Simulation summary

formula  space group  functional  result
MnLaGeO$_5$  P$\bar{1}$, no. 2  r²SCAN+U  C44 43.3 GPa; C55 63.1 GPa; C66 56.6 GPa; C14 6.5 GPa; C15 -2.4 GPa; C16 -23.1 GPa
Sn$_4$Al$_2$Sr$_3$  C2/m, no. 12  r²SCAN  C11 53.5 GPa; C12 39.0 GPa; C13 19.9 GPa; C22 89.2 GPa; C23 16.4 GPa; C33 85.6 GPa
Ca$_6$TeSe$_5$  C2/m, no. 12  r²SCAN+rVV10  C44 42.0 GPa; C55 42.3 GPa; C66 34.8 GPa; C15 -10.1 GPa; C25 10.0 GPa; C35 -0.1 GPa
SnCoSc  Pnma, no. 62  r²SCAN  C44 52.0 GPa; C55 63.6 GPa; C66 53.5 GPa
CoNiAgF$_6$  C2/c, no. 15  r²SCAN+U  C11 114 GPa; C12 64.7 GPa; C13 41.2 GPa; C22 118 GPa; C23 40.4 GPa; C33 48.0 GPa
AlZn$_3$Cu$_4$  I4/mmm, no. 139  r²SCAN  C11 246 GPa; C12 33.6 GPa; C13 127 GPa; C33 153 GPa; C44 106 GPa; C66 11.9 GPa
La2NiAl7  I41md  r²SCAN  C11 137 GPa; C12 38.7 GPa; C13 62.0 GPa; C33 135 GPa; C44 65.2 GPa; C66 60.9 GPa
AuAg$_2$AsTe$_4$  P2/m, no. 10  r²SCAN+rVV10  C46 13.0 GPa
Cu$_2$ScSi  Cmcm, no. 63  r²SCAN  C11 212 GPa; C12 73.6 GPa; C13 116 GPa; C22 242 GPa; C23 66.7 GPa; C33 183 GPa
Sn$_2$ZrCu$_2$S$_5$  C2/m, no. 12  r²SCAN  C44 30.6 GPa; C55 17.1 GPa; C66 33.3 GPa; C15 5.0 GPa; C25 3.3 GPa; C35 3.0 GPa
Co$_2$Mn$_3$CrP$_6$O$_{24}$  P1, no. 1  r²SCAN+U  C45 6.5 GPa; C46 -6.9 GPa; C56 20.0 GPa
Cu$_3$ZrSi$_2$  C2/m, no. 12  r²SCAN  C46 8.3 GPa
Ta$_2$Ba$_2$O$_7$  C2/m, no. 12  r²SCAN  C46 15.1 GPa
YBaBO$_4$  P2$_1$/m, no. 11  r²SCAN  C46 -4.7 GPa
LiMnF4  P21/c  r²SCAN+U  C44 53.4 GPa; C55 32.2 GPa; C66 40.9 GPa; C15 7.5 GPa; C25 -12.8 GPa; C35 -4.2 GPa
CuVF6  P-1  r²SCAN  C24 4.5 GPa; C25 5.1 GPa; C26 2.6 GPa; C34 -20.7 GPa; C35 -6.7 GPa; C36 4.1 GPa
Zn$_2$Hf$_4$CN  P$\bar{3}$m1, no. 164  r²SCAN  C11 299 GPa; C12 85.9 GPa; C13 71.3 GPa; C33 238 GPa; C44 63.3 GPa; C14 -2.4 GPa
GaCuMgSc  F$\bar{4}$3m, no. 216  r²SCAN  C11 114 GPa; C12 65.7 GPa; C44 71.5 GPa
PtCoF$_6$  R$\bar{3}$, no. 148  r²SCAN+U  C11 67.9 GPa; C12 11.4 GPa; C13 39.2 GPa; C33 87.4 GPa; C44 45.9 GPa; C14 -20.8 GPa
SrCoNiGe2  I-4m2  r²SCAN  C11 172 GPa; C12 22.2 GPa; C13 47.0 GPa; C33 83.5 GPa; C44 59.4 GPa; C66 44.1 GPa
VBa$_4$N$_4$  P$\bar{1}$, no. 2  r²SCAN  C24 -15.4 GPa; C25 -5.0 GPa; C26 -0.8 GPa; C34 -6.7 GPa; C35 -4.2 GPa; C36 -5.7 GPa
ReNClF$_5$  P2$_1$/m, no. 11  r²SCAN+rVV10  C44 4.1 GPa; C55 20.9 GPa; C66 3.6 GPa; C15 11.4 GPa; C25 -0.3 GPa; C35 19.9 GPa
Sc6Co2Pt  Immm  r²SCAN  C11 147 GPa; C12 54.8 GPa; C13 60.8 GPa; C22 123 GPa; C23 82.2 GPa; C33 128 GPa
magnesium selenite  Pnma, no. 62  r²SCAN  C11 169 GPa; C12 43.8 GPa; C13 56.0 GPa; C22 154 GPa; C23 71.9 GPa; C33 183 GPa
TlC$_3$H$_2$S  P$\bar{1}$, no. 2  r²SCAN  C44 8.8 GPa; C55 3.9 GPa; C66 9.1 GPa; C14 -1.8 GPa; C15 -0.5 GPa; C16 0.3 GPa
Bi$_4$As$_3$  R$\bar{3}$m, no. 166  r²SCAN+rVV10  C11 88.6 GPa; C12 41.7 GPa; C13 47.8 GPa; C33 45.1 GPa; C44 28.9 GPa; C14 19.4 GPa
SnAg$_3$  Cmcm, no. 63  r²SCAN  C44 29.1 GPa; C55 31.0 GPa; C66 22.9 GPa
Ta5Ru3  Cmmm  r²SCAN  C11 392 GPa; C12 176 GPa; C13 181 GPa; C22 393 GPa; C23 208 GPa; C33 390 GPa
AuTa$_3$N  Cmcm, no. 63  r²SCAN  C11 368 GPa; C12 186 GPa; C13 195 GPa; C22 394 GPa; C23 156 GPa; C33 375 GPa
VUC$_2$  Pnma, no. 62  r²SCAN  C44 151 GPa; C55 159 GPa; C66 150 GPa
SnGaPdIrSr  P4/nmm, no. 129  r²SCAN  C11 152 GPa; C12 59.6 GPa; C13 76.8 GPa; C33 129 GPa; C44 34.5 GPa; C66 43.5 GPa
BiSbTe3  P21/m  r²SCAN+rVV10  C11 37.1 GPa; C12 15.5 GPa; C13 18.6 GPa; C22 58.7 GPa; C23 18.5 GPa; C33 43.3 GPa